Simulation summary

Calculations on the (010) surface of BaPuO3 (Pnma) (ending in O over Pu, from the bulk band edges) with r²SCAN yield an ionization potential (IP) of 3.1 eV.